Computed values

formula & case & method & remark & initial-state energy relative to an isolated neutral dangling bond, gas-phase H$_2$ and a hole at the valence-band maximum of Al$_{0.25}$Ga$_{0.75}$N [eV] \\
\hline
N dangling bond (backed by three Ga) near the interface of Si$_3$N$_4$ on the polar faces of Al$_{0.25}$Ga$_{0.75}$N & 0.9 Å into the Al0.25Ga0.75N from interface 2, the N face, (000-1), of Al0.25Ga0.75N against Si3N4, total charge +1, reaction: N-H + H on an anion → bare N + H2 & r2SCAN meta-GGA & one path at one site in one model; not checked against measurements & -4.76 \\